With PBE, we obtain for the (110) surface plane of YPbPSe in P4/mmm (5.9 Å thick layer) an electron affinity of 3.02 eV.
With PBEsol, we obtain for the (110) surface plane of PtNiZn2 in Pmmm (4.3 Å thick layer) a surface energy of 1.56 J/m2.